Within DFT (PBE), tetragonal WPt3 [I4/mmm, tetragonal] ((001)-plane biaxial strain: -1.5%) is found to have an ε⊥ (normal to the (001) plane) of 1.764 %.
Within DFT (PBE), tetragonal TiSiN [I41md, tetragonal] ((001)-plane biaxial strain: -0.8%) is found to have an ε⊥ (normal to the (001) plane) of 0.744 %.
Within DFT (PBEsol), tetragonal TaWC2 [P4/mmm, tetragonal] ((001)-plane biaxial strain: +1.2%) is found to have an ε⊥ (normal to the (001) plane) of -0.394 %.
Within DFT (PBEsol), tetragonal FeNi2 [I4/mmm, tetragonal] ((001)-plane biaxial strain: +0.8%) is found to have an ε⊥ (normal to the (001) plane) of -0.871 %.
tetragonal Ge2SiN4 [I-42d, tetragonal] ((001)-plane biaxial strain: +1%) was studied in DFT (PBEsol), where its ε⊥ (normal to the (001) plane) equals -1.093 %.
orthorhombic Ni3Cu3Sn2 [Pmm2, orthorhombic] ((001)-plane biaxial strain: +0.5%) was studied in DFT (PBE) (remark: doubtful), where its ε⊥ (normal to the (001) plane) equals -0.646 %.
tetragonal NdAlSi [I41md, tetragonal] ((001)-plane biaxial strain: -1.5%) was studied in DFT (PBE), where its ε⊥ (normal to the (001) plane) equals 0.811 %.
Within DFT (PBEsol), tetragonal MnFe2Pd2Ni7 [P4mm, tetragonal] ((001)-plane biaxial strain: +1%) is found to have an ε⊥ (normal to the (001) plane) of -1.207 %.